Simulation summary

r²SCAN run on Hf-Cu-Zn compound HfCu2Zn [Fm-3m] finished: elastic tensor component C11 = 181 GPa, elastic tensor component C12 = 127 GPa, elastic tensor component C44 = 79.1 GPa
r²SCAN+U run on trititanium pentoxide [C2/m] finished: elastic tensor component C11 = 213 GPa, elastic tensor component C12 = 97.1 GPa, elastic tensor component C13 = 76.6 GPa, elastic tensor component C22 = 405 GPa, elastic tensor component C23 = 94.2 GPa, elastic tensor component C33 = 285 GPa
r²SCAN run on magnesium platinum germanide (Mg8PtGe2) [C2/m] finished: elastic tensor component C11 = 90.1 GPa, elastic tensor component C12 = 37.1 GPa, elastic tensor component C13 = 29.2 GPa, elastic tensor component C22 = 99.5 GPa, elastic tensor component C23 = 38.8 GPa, elastic tensor component C33 = 104 GPa
r²SCAN+rVV10 run on Ba2Mn2Sb2O [P63/mmc] finished: elastic tensor component C11 = 89.8 GPa, elastic tensor component C12 = 39.1 GPa, elastic tensor component C13 = 28.3 GPa, elastic tensor component C33 = 76.3 GPa, elastic tensor component C44 = 37.8 GPa
r²SCAN run on Co-Hf-In compound Co2HfIn [Fm-3m] finished: elastic tensor component C11 = 245 GPa, elastic tensor component C12 = 96.3 GPa, elastic tensor component C44 = 107 GPa
r²SCAN+rVV10 run on barium platinum phosphide (Ba6Pt2P) [C2/m] finished: elastic tensor component C46 = 3.7 GPa
r²SCAN+rVV10 run on Ag2GeTe3 [Imm2] finished: elastic tensor component C11 = 64.4 GPa, elastic tensor component C12 = 33.1 GPa, elastic tensor component C13 = 45.0 GPa, elastic tensor component C22 = 68.1 GPa, elastic tensor component C23 = 38.3 GPa, elastic tensor component C33 = 55.6 GPa
r²SCAN run on Ca3Pt6Si2 [Im-3m] finished: elastic tensor component C11 = 200 GPa, elastic tensor component C12 = 99.9 GPa, elastic tensor component C44 = 74.4 GPa
r²SCAN run on Ta6Mo5Fe [Immm] finished: elastic tensor component C44 = 72.9 GPa, elastic tensor component C55 = 127 GPa, elastic tensor component C66 = 71.8 GPa
r²SCAN run on zirconium boride (Zr3B4) [Immm] finished: elastic tensor component C44 = 185 GPa, elastic tensor component C55 = 188 GPa, elastic tensor component C66 = 167 GPa
r²SCAN+rVV10 run on Ag2Ge3Te4 [C2/m] finished: elastic tensor component C46 = 23.3 GPa
r²SCAN run on Rb2Be(SO4)2·2H2O [P21/c] finished: elastic tensor component C46 = 1.2 GPa
r²SCAN run on ordered Mg0.5Cd0.5S [P3m1] finished: elastic tensor component C11 = 85.9 GPa, elastic tensor component C12 = 50.3 GPa, elastic tensor component C13 = 43.1 GPa, elastic tensor component C33 = 93.4 GPa, elastic tensor component C44 = 16.7 GPa, elastic tensor component C14 = 0.0 GPa
r²SCAN run on Ca-Pd-Ga compound Ca2Pd5Ga5 [Pmmm] finished: elastic tensor component C11 = 212 GPa, elastic tensor component C12 = 82.0 GPa, elastic tensor component C13 = 85.4 GPa, elastic tensor component C22 = 150 GPa, elastic tensor component C23 = 64.2 GPa, elastic tensor component C33 = 140 GPa
r²SCAN run on Cu10Te4S13 [Cm] finished: elastic tensor component C46 = -1.8 GPa
r²SCAN run on yttrium silver selenide (Y5AgSe4) [C2/m] finished: elastic tensor component C46 = -18.7 GPa
r²SCAN run on La6PN4 [Cmcm] finished: elastic tensor component C11 = 163 GPa, elastic tensor component C12 = 53.2 GPa, elastic tensor component C13 = 52.8 GPa, elastic tensor component C22 = 142 GPa, elastic tensor component C23 = 60.3 GPa, elastic tensor component C33 = 124 GPa
r²SCAN run on K-Pb compound KPb2 [P63/mmc] finished: elastic tensor component C11 = 44.9 GPa, elastic tensor component C12 = 17.5 GPa, elastic tensor component C13 = 15.2 GPa, elastic tensor component C33 = 44.5 GPa, elastic tensor component C44 = 10.2 GPa
r²SCAN+rVV10 run on MgRu2O8 [P1] finished: elastic tensor component C24 = 3.6 GPa, elastic tensor component C25 = -1.8 GPa, elastic tensor component C26 = 5.3 GPa, elastic tensor component C34 = -5.1 GPa, elastic tensor component C35 = -7.2 GPa, elastic tensor component C36 = 4.3 GPa
r²SCAN run on strontium orthogermanate [P21/c] finished: elastic tensor component C46 = -6.3 GPa
r²SCAN run on β-silylpotassium finished: elastic tensor component C44 = 8.8 GPa, elastic tensor component C55 = 8.1 GPa, elastic tensor component C66 = 13.4 GPa
r²SCAN run on ScNb2C2 [C2/c] finished: elastic tensor component C44 = 117 GPa, elastic tensor component C55 = 138 GPa, elastic tensor component C66 = 70.3 GPa, elastic tensor component C15 = 8.4 GPa, elastic tensor component C25 = -12.2 GPa, elastic tensor component C35 = 19.3 GPa
r²SCAN run on ZnSbAsO6 [P-31c] finished: elastic tensor component C11 = 341 GPa, elastic tensor component C12 = 162 GPa, elastic tensor component C13 = 74.0 GPa, elastic tensor component C33 = 189 GPa, elastic tensor component C44 = 44.9 GPa, elastic tensor component C15 = -12.9 GPa
r²SCAN+rVV10 run on barium zirconium telluride (BaZr4Te8) [R-3m] finished: elastic tensor component C11 = 73.8 GPa, elastic tensor component C12 = 17.2 GPa, elastic tensor component C13 = 14.8 GPa, elastic tensor component C33 = 32.6 GPa, elastic tensor component C44 = 14.1 GPa, elastic tensor component C14 = -7.3 GPa